Computed values

Crystal, Symmetry, Case, Theory, V/N [A^3/atom]
NiPtSn2, P-3m1, -, DFT (LDA), 18
rhombohedral ordered AlP₀.₇₅As₀.₂₅, #160, at a pressure of 8 GPa, DFT-PBEsol, 19
monoclinic Cs₂KAc₃Te₆, #12, -, r²SCAN+D3(BJ), 44
orthorhombic Zr₂MoN, #71, -, DFT (r2SCAN), 17
orthorhombic Ta₃Ga₄, #71, -, DFT-PBEsol, 16
trigonal ZrNbAlC, #164, -, SevenNet-0 (machine-learned potential), 16
Al6As5Sb, C222, at 1 GPa, GFN1-xTB (tight binding), 22
tetragonal CaLiBi, #139, -, DFT-PBEsol, 27